DFT results

With rev-vdW-DF2, we obtain for CH3CH(CH3)OH* → CH3CH(CH3)O* + H* on Mo(110) precovered with 1.7 C6H6/nm² (A = 1.75 nm²) (remark: this method missed its lab check on clean surfaces' barriers; any barrier to entering the layer is left out) an ETS relative to the gas-phase reactant of -0.67 eV.

Calculations on the CH3CH2OH* → CH3CH2O* + H* step on an Ru(0001) slab with 3.1 Me-amd per nm² already adsorbed (1.59 nm² cell, Me-amd: N,N'-dimethylacetamidinate) with RPBE//rev-vdW-DF2 (remark: any barrier to entering the layer is left out) yield an ETS relative to the gas-phase reactant of 1.93 eV.